First-principles data

gas-phase reaction MoCp2 + SiH3OH → MoH(OSiH3)Cp2, second reactant: a molecular model of a lone silanol, in its smallest model; surface modeled: silica by PW6B95-D3(BJ)//ωB97X-D3(BJ) (remark: not checked against measurements) -> reaction enthalpy at 298 K -112.5 kJ/mol